Computed values

transition-state theory on rev-vdW-DF2//r2SCAN+rVV10 run on a-SiO2 with an OH site density of 4.1 sites/nm², reaction [C2H3O2]* + RuCp2 → C5H5* + [C2H3O2]Ru(C5H5) (RuCp2 = bis(cyclopentadienyl)ruthenium) at a full inhibitor layer of acetic acid (bound by AcOH + OH* → C2H3O2* + H2O; 3.4 per nm²), supercell area 1.45 nm², p_gas = 10 Pa (remark: not checked against measurements; from a constrained structure, not a true saddle; one patch of a glass that a learned potential made; the slab has a lower form; with estimated vibrations) finished: decadic logarithm of the rate coefficient in s⁻¹ for reaction out of the adsorbed state at 250 °C = -24.5